Calculated properties

Calculations on Cu$_{10}$SrO$_{6}$ (C222) with Boltzmann equation in r²SCAN+U yield a proportion of κ$_{lat}$ carried by intermode tunnelling at 300 K calculated with r2SCAN+U of 21 %, a lattice thermal conductivity anisotropy κ$_{max}$/κ$_{min}$ at 300 K (r2SCAN+U, BTE) of 1.87, a r2SCAN+U BTE phonon thermal conductivity κ$_{ph}$ in the direction of poorest heat conduction at 300 K of 1.00 W/m-K, a mode-averaged phonon linewidth normalized by frequency at 300 K in r2SCAN with a Hubbard U correction of 3.6 % and a Tr(κ$_{ph}$)/3 at 300 K from the phonon Boltzmann equation at the r2SCAN+U level of 1.52 W/m-K.
With Boltzmann equation in r²SCAN+U, we obtain for V$_{3}$Mn$_{2}$Pb$_{2}$NaO$_{12}$ (I$\bar{4}$2d) a proportion of κ$_{lat}$ carried by intermode tunnelling at 300 K calculated with r2SCAN+U of 59 % and a mode-averaged phonon linewidth normalized by frequency at 300 K in r2SCAN with a Hubbard U correction of 5.0 %.
Calculations on Ni4Ta2O9 (P-3c1) with Boltzmann equation in r²SCAN+U yield a proportion of κ$_{lat}$ carried by intermode tunnelling at 300 K calculated with r2SCAN+U of 5 % and a mode-averaged phonon linewidth normalized by frequency at 300 K in r2SCAN with a Hubbard U correction of 2.1 %.
With Boltzmann equation in r²SCAN+U, we obtain for monoclinic CuO (C2/c) a proportion of κ$_{lat}$ carried by intermode tunnelling at 300 K calculated with r2SCAN+U of 0.00 % and a mode-averaged phonon linewidth normalized by frequency at 300 K in r2SCAN with a Hubbard U correction of 0.9 %.
Calculations on Hg2Ni3TeO8 (P2/c) with Boltzmann equation in r²SCAN+U yield a proportion of κ$_{lat}$ carried by intermode tunnelling at 300 K calculated with r2SCAN+U of 3 % and a mode-averaged phonon linewidth normalized by frequency at 300 K in r2SCAN with a Hubbard U correction of 1.3 %.